First-principles data

Crystal, Space group, Case, Method, Surface energy per unit area [J/m²]
Pd5AlSb, P4/mmm, (100) surface, DFT (r2SCAN), 1.3